Computed values

PBEsol gives W7Nb [P-4m2, no. 115] a mass density of 17.74 g cm⁻³, a mean nearest-neighbour (NN) spacing of 2.596 angstrom, an a-axis lattice constant of 5.061 angstrom, a c of 5.042 angstrom and an average distance from the Nb site to its 14 nearest neighbors of 2.938 angstrom.
PBEsol gives LiSn2As2 [R-3m, no. 166] a mass density of 5.739 g cm⁻³, a mean nearest-neighbour (NN) spacing of 2.714 angstrom, an a-axis lattice constant of 3.987 angstrom, a c of 24.85 angstrom and an average distance from the Li site to its 6 nearest neighbors of 2.779 angstrom.
PBE gives In3PAs2 [I-4m2, no. 119] a mass density of 5.097 g cm⁻³, a mean nearest-neighbour (NN) spacing of 2.636 angstrom, an a-axis lattice constant of 4.324 angstrom, a c of 18.30 angstrom and an average distance from the In site to its 4 nearest neighbors of 2.646 angstrom.
PBEsol gives MgCo6Ga6 [P6/mmm, no. 191] a mass density of 7.933 g cm⁻³, a mean nearest-neighbour (NN) spacing of 2.464 angstrom, an a-axis lattice constant of 4.925 angstrom, a c of 7.936 angstrom and an average distance from the Ga site to the atoms in its nearest-neighbour shell of 2.496 angstrom.
PBE+D3(BJ) gives PbAl2TiO6 [P-3m1, no. 164] a mass density of 5.917 g cm⁻³, a mean nearest-neighbour (NN) spacing of 1.921 angstrom, an a-axis lattice constant of 3.321 angstrom, a c of 11.90 angstrom and an average distance from the Ti site to its 6 nearest neighbors of 2.067 angstrom.
When CdTe (zincblende, F-43m) is measured, the density is 5.8 g/cm³ (300 K). PBEsol gives rock-salt cadmium(II) telluride a mass density of 7.357 g cm⁻³, a mean nearest-neighbour (NN) spacing of 3.003 angstrom, an a-axis lattice constant of 6.006 angstrom and an average distance from the Cd site to its 6 nearest neighbors of 3.003 angstrom.
r2SCAN gives PtHgSeTe [P4/mmm, no. 123] a mass density of 11.16 g cm⁻³, a mean nearest-neighbour (NN) spacing of 2.805 angstrom, an a-axis lattice constant of 3.966 angstrom, a c of 5.697 angstrom and an average distance from the Hg site to its 6 nearest neighbors of 2.819 angstrom.
PBEsol predicts that YGe2TaO6 [Fm-3m, no. 225] has a mass density of 6.087 g cm⁻³, a mean nearest-neighbour (NN) spacing of 2.170 angstrom, an a-axis lattice constant of 8.231 angstrom and an average distance from the Y site to its 6 nearest neighbors of 2.156 angstrom.